Computed values

Within DFT (PBEsol), As substituting for P (3-fold site) in Sr3Ag2Zn2P4 (P-3m1) (1 in 12) is found to have an energy of substitution of 0.13 eV.

Within HSE06 hybrid DFT, cadmium at the calcium position in CaInPdPt (#216) (1 out of 8) is found to have an energy of substitution of 0.61 eV.

Antimony at the selenium position (site 4 of 4) in S$_{2}$Se$_{4}$Zr$_{3}$ (#156) (1 out of 16) was studied in r²SCAN+rVV10, where its energy of substitution equals 2.70 eV.

Sb substituting for Fe in rhombohedral BiFeO3 (R3c) (1 in 8) was studied in r2SCAN meta-GGA (remark: doubtful), where its energy of substitution equals 2.01 eV.